DFT results

At the r2SCAN+rVV10//rev-vdW-DF2 level, the reaction Ru(CH3NC(CH3)NCH2)* → Ru* + CH3NC(CH3)NCH2* on Ru/Si-terminated CsCl-type RuSi(110) (remark: the same calculation in rev-vdW-DF2 missed its lab check; the saddle is mainly another motion than the bond's breaking) shows an activation energy from the adsorbed reactant of 1.45 eV.

At the rev-vdW-DF2 level, Ti(C6H6)2* on Si-terminated TiSi(210) (cell axes b < c < a) (remark: this method missed its lab check) shows an adsorption energy, with more negative values meaning stronger binding of -1.03 eV and an E_form (ref. Ti(s), CH4(g), H2(g)) of 11.58 eV.